Calculated properties

[DFT-PBEsol] HfFePdSi2 in No. 119 (remark: doubtful: it includes the strain energy of another functional's geometry): formation energy per atom = -0.7 eV/atom